First-principles data

When a vacancy of C in 4H-SiC in P63mc (4H polytype, charge +1, spin 1/2, on the quasi-cubic site of C, about Cs symmetry, nucleus: C with 4 Si at 1.86 to 1.89 Å, 4.87 Å from the atom with the most spin, mean of 4 alike) is calculated with DD-PBE0 on HSE06 geometries, the isotropic ¹³C hyperfine coupling constant is 17.8 MHz, the dipolar part of the ¹³C hyperfine interaction, (A∥ − A_iso)/2 is 2.63 MHz and the Voronoi spin population of the atom is 0.028 electrons.
We ran r2SCAN on HSE06 geometries on an O-vacancy complex in C in No. 227 (charge -1, spin 3/2, about Cs symmetry, nucleus: C with 4 C at 1.53 to 1.55 Å, 2.35 Å from the atom with the most spin) (remark: the ground state is unsure; in a test radical the isotropic part was over 25% off the all-electron value) and found that its isotropic ¹³C hyperfine coupling constant is 13.3 MHz and its dipolar part of the ¹³C hyperfine interaction, (A∥ − A_iso)/2 is 1.26 MHz.